Computed values

KFeW2O8 [P-3m1] / PBE+U / V/N 17.8 Å³ per atom
Li2IrMoO6 [#146] / PET-OMat-S (machine-learned potential) / bulk modulus B_0 153 GPa